DFT results

Crystal & Space group & Case & Method & Remark & Result \\
\hline
luzonite-type AlGa$_3$As$_4$ & - & Si$_{As}$, ordered structure, atoms exchanged with the bulk elements & r2SCAN with HSE06 band edges & not checked against measurements & ΔH$_f$ (E$_F$ = E$_{VBM}$ + E$_g$/2) 1.34 eV; equilibrium charge state for a mid-gap Fermi level -1 e \\
stibnite Sb$_2$S$_3$ & - & Ta$_{Sb}$, substitutional on Wyckoff site 4c, surrounded by 5 sulfur atoms at a mean 2.70 Å, atoms taken from and returned to the pure elements & rev-vdW-DF2 with HSE06 band edges & a lower state may be missing; not checked against measurements & ΔH$_f$ (E$_F$ = E$_{VBM}$ + E$_g$/2) -1.34 eV; equilibrium charge state for a mid-gap Fermi level 2 e \\
Al$_3$InAs$_4$ & P-43m, No. 215 & Ta$_{In}$, ordered structure, atoms exchanged with the bulk elements & HSE06 & a hybrid suits this metal reservoir poorly; not checked against measurements & ΔH$_f$ (E$_F$ = E$_{VBM}$ + E$_g$/2) 2.21 eV; equilibrium charge state for a mid-gap Fermi level 0.00 e; charge-state +2 formation energy (E$_F$ at the VB maximum) 0.86 eV; charge-state +1 formation energy (E$_F$ at the VB maximum) 1.26 eV; charge-state 0 formation energy (E$_F$ at the VB maximum) 2.21 eV \\
ZrPbO$_3$ & Pbam, No. 55 & Be$_{Zr}$, each chemical potential set to the energy per atom of the pure element & rev-vdW-DF2 with HSE06 band edges & not checked against measurements & ΔH$_f$ (E$_F$ = E$_{VBM}$ + E$_g$/2) 4.65 eV; equilibrium charge state for a mid-gap Fermi level -2 e \\
ferroelectric LiNbO3 & R3c & interstitial K, with the pure elements as reservoirs & HSE06 & a lower state may be missing; the guest may have taken a host atom's site; not checked against measurements & ΔH$_f$ (E$_F$ = E$_{VBM}$ + E$_g$/2) -0.20 eV; equilibrium charge state for a mid-gap Fermi level 1 e; charge-state +1 formation energy (E$_F$ at the VB maximum) -2.76 eV; charge-state 0 formation energy (E$_F$ at the VB maximum) 1.61 eV \\
InAs & - & Ni$_{i}$, each chemical potential set to the energy per atom of the pure element & rev-vdW-DF2 with HSE06 band edges & a lower state may be missing; not checked against measurements & ΔH$_f$ (E$_F$ = E$_{VBM}$ + E$_g$/2) 1.24 eV; equilibrium charge state for a mid-gap Fermi level 1 e \\
BiSbTe$_3$ & P2/m, No. 10 & Sr$_{Bi}$, ordered structure, atoms exchanged with the bulk elements & rev-vdW-DF2 with HSE06 band edges & an unsure finite-size correction; not checked against measurements & ΔH$_f$ (E$_F$ = E$_{VBM}$ + E$_g$/2) -2.58 eV; equilibrium charge state for a mid-gap Fermi level -1 e \\
wurtzite CdS & P63mc & vanadium (V, which isn't a vacancy) on Cd's site, with the pure elements as reservoirs & HSE06 & a hybrid suits this metal reservoir poorly; not checked against measurements & ΔH$_f$ (E$_F$ = E$_{VBM}$ + E$_g$/2) -1.32 eV; equilibrium charge state for a mid-gap Fermi level 1 e; charge-state +1 formation energy (E$_F$ at the VB maximum) -2.43 eV; charge-state 0 formation energy (E$_F$ at the VB maximum) -0.64 eV \\
hafnon (HfSiO$_4$) & - & Mn$_{Si}$, each chemical potential set to the energy per atom of the pure element & HSE06 & a hybrid suits this metal reservoir poorly; not checked against measurements & ΔH$_f$ (E$_F$ = E$_{VBM}$ + E$_g$/2) 4.24 eV; equilibrium charge state for a mid-gap Fermi level -1 e; charge-state +2 formation energy (E$_F$ at the VB maximum) 2.96 eV; charge-state +1 formation energy (E$_F$ at the VB maximum) 3.06 eV; charge-state 0 formation energy (E$_F$ at the VB maximum) 4.81 eV; charge-state -1 formation energy (E$_F$ at the VB maximum) 7.86 eV \\
Al$_3$InP$_4$ & P-43m, No. 215 & B$_{i}$, ordered structure, atoms exchanged with the bulk elements & rev-vdW-DF2 with HSE06 band edges & a lower state may be missing; not checked against measurements & ΔH$_f$ (E$_F$ = E$_{VBM}$ + E$_g$/2) 3.39 eV; equilibrium charge state for a mid-gap Fermi level 1 e \\
cubic La$_2$O$_3$ & Ia-3, No. 206 & Pd$_{i}$, each chemical potential set to the energy per atom of the pure element & rev-vdW-DF2 with HSE06 band edges & a lower state may be missing; not checked against measurements & ΔH$_f$ (E$_F$ = E$_{VBM}$ + E$_g$/2) 2.15 eV; equilibrium charge state for a mid-gap Fermi level 0.00 e \\
bromellite (BeO) & - & Ag$_{i}$, each chemical potential set to the energy per atom of the pure element & r2SCAN with HSE06 band edges & a lower state may be missing; not checked against measurements & ΔH$_f$ (E$_F$ = E$_{VBM}$ + E$_g$/2) 11.04 eV; equilibrium charge state for a mid-gap Fermi level 1 e \\
alpha-Ga$_2$O$_3$ & R-3c, No. 167 & Be$_{Ga}$, each chemical potential set to the energy per atom of the pure element & rev-vdW-DF2 with HSE06 band edges & not checked against measurements & ΔH$_f$ (E$_F$ = E$_{VBM}$ + E$_g$/2) 0.16 eV; equilibrium charge state for a mid-gap Fermi level -1 e \\
Zn$_3$MgSe$_4$ & P-43m, No. 215 & Sb$_{Se}$, ordered structure, atoms exchanged with the bulk elements & r2SCAN with HSE06 band edges & not checked against measurements & ΔH$_f$ (E$_F$ = E$_{VBM}$ + E$_g$/2) 2.94 eV; equilibrium charge state for a mid-gap Fermi level 0.00 e \\
rhombohedral Bi$_2$Te$_3$ & - & P$_{Bi}$, each chemical potential set to the energy per atom of the pure element & rev-vdW-DF2 with HSE06 band edges & not checked against measurements & ΔH$_f$ (E$_F$ = E$_{VBM}$ + E$_g$/2) 1.15 eV; equilibrium charge state for a mid-gap Fermi level 0.00 e \\
ZrSiO4 & I41/amd & Ru on Zr's site, with the pure elements as reservoirs & HSE06 & a hybrid suits this metal reservoir poorly; not checked against measurements & ΔH$_f$ (E$_F$ = E$_{VBM}$ + E$_g$/2) 10.19 eV; equilibrium charge state for a mid-gap Fermi level -1 e; charge-state +2 formation energy (E$_F$ at the VB maximum) 8.93 eV; charge-state +1 formation energy (E$_F$ at the VB maximum) 9.31 eV; charge-state 0 formation energy (E$_F$ at the VB maximum) 10.66 eV; charge-state -1 formation energy (E$_F$ at the VB maximum) 13.42 eV \\
alpha-TeO2 & P41212 & K on Te's site, with the pure elements as reservoirs & r2SCAN with HSE06 band edges & not checked against measurements & ΔH$_f$ (E$_F$ = E$_{VBM}$ + E$_g$/2) -0.41 eV; equilibrium charge state for a mid-gap Fermi level -3 e \\
ceria (CeO$_2$) & Fm-3m, No. 225 & Ir$_{Ce}$, each chemical potential set to the energy per atom of the pure element & rev-vdW-DF2 with HSE06 band edges & not checked against measurements & ΔH$_f$ (E$_F$ = E$_{VBM}$ + E$_g$/2) 10.46 eV; equilibrium charge state for a mid-gap Fermi level 1 e \\
InAlP2 & P-4m2 & Er on In's site, with the pure elements as reservoirs & HSE06 & the guest's 4f shell is frozen; not checked against measurements & ΔH$_f$ (E$_F$ = E$_{VBM}$ + E$_g$/2) -1.15 eV; equilibrium charge state for a mid-gap Fermi level 0.00 e; charge-state 0 formation energy (E$_F$ at the VB maximum) -1.15 eV \\
AlGaSb$_2$ & P-4m2, No. 115 & Bi$_{Sb}$, ordered structure, atoms exchanged with the bulk elements & r2SCAN+rVV10 with HSE06 band edges & not checked against measurements & ΔH$_f$ (E$_F$ = E$_{VBM}$ + E$_g$/2) 0.52 eV; equilibrium charge state for a mid-gap Fermi level 0.00 e \\
Ge$_4$SeS$_3$ & P-1, No. 2 & Nb$_{Ge}$, ordered alloy phase, 2i site with 3 S in the first coordination shell, ⟨d⟩ = 2.44 Å, atoms exchanged with pure-element reservoirs & rev-vdW-DF2 with HSE06 band edges & not checked against measurements & ΔH$_f$ (E$_F$ = E$_{VBM}$ + E$_g$/2) 0.57 eV; equilibrium charge state for a mid-gap Fermi level 0.00 e \\
InSb & - & Au$_{i}$, each chemical potential set to the energy per atom of the pure element & HSE06 & an unsure finite-size correction; a lower state may be missing; not checked against measurements & ΔH$_f$ (E$_F$ = E$_{VBM}$ + E$_g$/2) 0.93 eV; equilibrium charge state for a mid-gap Fermi level 1 e; charge-state +1 formation energy (E$_F$ at the VB maximum) 0.75 eV \\
Zn$_4$SeS$_3$ & P-43m, No. 215 & Bi$_{S}$, ordered structure, atoms exchanged with the bulk elements & r2SCAN with HSE06 band edges & not checked against measurements & ΔH$_f$ (E$_F$ = E$_{VBM}$ + E$_g$/2) 3.89 eV; equilibrium charge state for a mid-gap Fermi level 0.00 e \\
AlGa$_3$P$_4$ & P-43m, No. 215 & Rh$_{Al}$, ordered structure, atoms exchanged with the bulk elements & HSE06 & a hybrid suits this metal reservoir poorly; not checked against measurements & ΔH$_f$ (E$_F$ = E$_{VBM}$ + E$_g$/2) 1.95 eV; equilibrium charge state for a mid-gap Fermi level -1 e; charge-state +2 formation energy (E$_F$ at the VB maximum) 1.25 eV; charge-state -1 formation energy (E$_F$ at the VB maximum) 3.09 eV; charge-state -2 formation energy (E$_F$ at the VB maximum) 5.12 eV \\
YAG (Y3Al5O12) & Ia-3d & Fe on Al's site, on the 24d site with 4 O neighbours at a mean 1.77 Å, with the pure elements as reservoirs & HSE06 & a hybrid suits this metal reservoir poorly; not checked against measurements & ΔH$_f$ (E$_F$ = E$_{VBM}$ + E$_g$/2) 3.69 eV; equilibrium charge state for a mid-gap Fermi level 0.00 e; charge-state +2 formation energy (E$_F$ at the VB maximum) 2.31 eV; charge-state +1 formation energy (E$_F$ at the VB maximum) 2.73 eV; charge-state 0 formation energy (E$_F$ at the VB maximum) 3.69 eV; charge-state -1 formation energy (E$_F$ at the VB maximum) 7.87 eV \\
zinc-blende ZnSe & F-43m & Pb on Zn's site, with the pure elements as reservoirs & r2SCAN with HSE06 band edges & not checked against measurements & ΔH$_f$ (E$_F$ = E$_{VBM}$ + E$_g$/2) 1.86 eV; equilibrium charge state for a mid-gap Fermi level 0.00 e \\
Zn$_7$MgSe$_8$ & F-43m, No. 216 & B$_{i}$, ordered structure, atoms exchanged with the bulk elements & r2SCAN with HSE06 band edges & a lower state may be missing; not checked against measurements & ΔH$_f$ (E$_F$ = E$_{VBM}$ + E$_g$/2) 3.99 eV; equilibrium charge state for a mid-gap Fermi level 1 e \\
ZnTe & - & Fe$_{i}$, each chemical potential set to the energy per atom of the pure element & rev-vdW-DF2 with HSE06 band edges & a lower state may be missing; the guest may have taken a host atom's site; not checked against measurements & ΔH$_f$ (E$_F$ = E$_{VBM}$ + E$_g$/2) 2.66 eV; equilibrium charge state for a mid-gap Fermi level 0.00 e \\
Ga7AlAs8 & F-43m & Gd on Al's site, an ordered alloy, with the pure elements as reservoirs & r2SCAN with HSE06 band edges & the guest's 4f shell is frozen; not checked against measurements & ΔH$_f$ (E$_F$ = E$_{VBM}$ + E$_g$/2) 0.12 eV; equilibrium charge state for a mid-gap Fermi level 0.00 e \\
ZrHfO$_4$ & P-1, No. 2 & Be$_{Zr}$, ordered structure, atoms exchanged with the bulk elements & HSE06 & a hybrid suits this metal reservoir poorly; not checked against measurements & ΔH$_f$ (E$_F$ = E$_{VBM}$ + E$_g$/2) 5.72 eV; equilibrium charge state for a mid-gap Fermi level -2 e; charge-state -2 formation energy (E$_F$ at the VB maximum) 11.17 eV \\
tetragonal perovskite TiPbO$_3$ & - & C$_{O}$, 2c site, 2 Ti neighbors, mean distance 1.97 Å, chemical potentials giving the lowest formation energy: Δμ(C) = 0 eV, Δμ(O) = -2.69 eV (elemental references) & r2SCAN with HSE06 band edges & not checked against measurements & ΔH$_f$ (E$_F$ = E$_{VBM}$ + E$_g$/2) 3.96 eV \\
C-type Sc$_2$O$_3$ & - & Pb$_{Sc}$, 8a site, 6-fold coordinated by O, average neighbour distance 2.12 Å, with elemental reservoirs & rev-vdW-DF2 with HSE06 band edges & not checked against measurements & ΔH$_f$ (E$_F$ = E$_{VBM}$ + E$_g$/2) 7.60 eV; equilibrium charge state for a mid-gap Fermi level -1 e \\